First-principles data

| formula | space group | case | observed | functional | remark | result |
|---|---|---|---|---|---|---|
| rhombohedral AgCO3 | R-3c | ε_biax = +2% in the (0001) plane | - | PBEsol | - | volume 11 Å³/atom |
| Y3Ir | Cmcm | at 2 GPa | - | PBEsol | - | volume 25 Å³/atom |
| rhombohedral Ti2GaC | R3m | +1% uniaxial deformation along [1-100] | - | HISS+SOC | - | computed band gap 0.0 eV |
| triclinic C20H10N2 | P-1 | under 4 GPa pressure | - | SCC-DFTB+LJ (tight binding) | - | hole mass (harmonic mean over directions) 5.020 m_e |
| In4SnSe8 | R3m | - | - | PET-OMAD-S (machine-learned potential) | - | elastic constant C44 8.71 GPa; Poisson's ratio (Hill average) 0.396; longitudinal speed of sound in a polycrystal 3.095 km/s; transverse speed of sound in a polycrystal 1.282 km/s; elastic Debye temperature 144.4 K |
| monoclinic Ti2PtSe6 | C2/m | - | - | vdW-DF-C09 | - | formation energy -0.9 eV/atom |
| monoclinic VNi2Te6 | C2/m | under 1.5 GPa pressure | - | r2SCAN+D3(BJ) | - | net magnetic moment 0.2 μB/atom |
| orthorhombic Cd5S3Se2 | Immm | - | - | PBEsol | - | volume 21 Å³/atom |
| trigonal MgCd2Se3 | P3m1 | - | - | HSE06@PBE | - | computed smallest direct gap 1.871 eV |
| VFe2Pt2 | C2/m | +1% uniaxial strain along [010] | - | PBEsol | doubtful | lattice constant a 8.295 Å; lattice constant b 3.766 Å; lattice constant c 5.909 Å; density 13.94 g/cm³; mean distance to the nearest neighbour 2.610 Å; shortest distance from Fe to its first shell of neighbours 2.608 Å |
| Sc4PtAg3 | P4/mmm | - | - | HSE06 | - | bulk modulus 95 GPa |
| B1 indium phosphide | - | ε_biax = -0.5% in the (001) plane | InP (phase not stated): band gap = 1.35 eV (p-type layer) | HSE06 | - | computed band gap 0.0 eV |
| rhombohedral BaHfP2 | R-3m | - | - | PET-OMat-S (machine-learned potential) | - | bulk modulus 74 GPa |
| orthorhombic RbTlAg2Te2 | Pnnm | P2/m ordering, 75% unlike pairs | - | PBEsol | doubtful: a label or description may not fit the structure that was computed | computed band gap 0.4 eV |
| hexagonal YRu2Cd3 | P6/mmm | under 5 GPa pressure | - | PBEsol | - | density of states within about 0.2 eV of the Fermi level 0.942 states/eV per atom |
| trigonal HgInTeI | P3m1 | ε_biax = +1.6% in the (0001) plane | - | HSE06+D3 | - | volume 38 Å³/atom |